Computed values

AuIn4Pd [No. 123] was studied in HSE06, where its bulk modulus equals 79 GPa.